| crystal | symmetry | case | method | remark | result |
|---|---|---|---|---|---|
| InGaZnO4 | P2/m | oxygen–indium divacancy, chemically ordered alloy | HSE06 | the host may rearrange around v_In(0) | binding energy (positive if they attract) (between neutral defects) 4.54 eV |
| C6H3Cl2OTl | P21/c | F on O's site, in equilibrium with the phases into which the crystal would decompose | r2SCAN+rVV10 with HSE06 band edges | - | formation energy with Fermi level at valence band top (charge +1) -0.16 eV; formation energy with Fermi level at valence band top (charge 0) 1.90 eV; formation energy with Fermi level at valence band top (charge -1) 3.45 eV |
| GaAs | - | S-on-As substitution adjacent to a S-on-As substitution | HSE06 | the host may rearrange around S_As–S_As(0) | binding energy (positive if they attract) (S_As(+1) + S_As(+1) + 2 e⁻ → S_As–S_As(0)) 0.12 eV |
| Bi6WO12 | R-3 | interstitial O | r2SCAN+rVV10 with HSE06 band edges | - | transition level above valence band (+2/0) 0.38 eV; transition level below conduction band (+2/0) 2.94 eV; transition level above valence band (0/-1) 1.03 eV; transition level below conduction band (0/-1) 2.29 eV; transition level above valence band (-1/-2) 1.81 eV; transition level below conduction band (-1/-2) 1.52 eV |
| Zn2GeSiP4 | I-4 | (110) surface, ZnGeP2-terminated, with ZnSiP2 beneath, from the bulk band edges | r2SCAN | - | electron affinity 4.13 eV |
| ScTiCu4 | P4/mmm | (100) surface, terminated by a half-occupied layer of ScCu2, with TiCu2 beneath | r2SCAN | - | outer atoms move out from slab middle (Sc) 0.00 Å; outer atoms move out from slab middle (Cu) -0.21 Å |
| UCu2Si2 | I4/mmm | (101) surface, Cu-terminated, with Si beneath | r2SCAN | - | work function 4.68 eV |
| CuAu-type InGaAs2 | - | Ga vacancy adjacent to a Si-on-Ga substitution, chemically ordered alloy | HSE06 | Si_Ga–v_Ga can rearrange into a lower defect | net spin moment (charge -1) 1 μB |
| Zr3SnO8 | P-43m | (100) surface, terminated by 2 O, with ZrSn beneath, from the bulk band edges | HSE06 | - | electron affinity 2.83 eV |
| AlAs | - | Sn_i diffusion, q=0 | r2SCAN | - | migration barrier (in all three dimensions) 0.82 eV |
| Zn2HfO4 | C2/m | (100) surface, Zn-terminated, with O beneath, from the bulk band edges | r2SCAN | - | electron affinity 3.02 eV |
| Sc4MgPd5 | P4/mmm | (100) surface, Sc4Mg-terminated, with 5 Pd beneath and, on the other side, terminated by 5 Pd, with Sc4Mg beneath | r2SCAN | - | mean surface energy 1.72 J/m²; mean tensile surface stress averaged over directions 1.0 N/m |
| CoCO3 | R-3c | (10-10) surface, O-terminated, with CoCO beneath | r2SCAN+U | - | outer atoms move out from slab middle (O) -0.03 Å |
| wurtzite CdTe | - | - | r2SCAN+rVV10 with HSE06 band edges | - | p type limit above valence band -0.36 eV; n type limit below conduction band -0.26 eV |
| AlB2-type YB2 | P6/mmm | isolated Zn impurity | r2SCAN | it replaces B; with a chemical potential of -0.94 eV for the replaced atom | heat of solution from its element 0.98 eV |
| La2Si2O7 | P1 | La vacancy, 1a position (0.06, 0.53, 0.48), optimal growth conditions for forming this defect | r2SCAN with HSE06 band edges | - | formation energy with Fermi level in mid gap 0.83 eV |